{"compound": "cubic Mg3CdTe4", "space_group": "P-43m, No. 215", "system": "Cr at an interstitial site, an ordered alloy", "method": "DD-RSH-CAM", "r_min(Cr–Te), charge state q = +2 [Å]": 2.76, "r_min(Cr–Te), charge state q = +1 [Å]": 2.82, "r_min(Cr–Cd), charge state q = 0 [Å]": 2.73}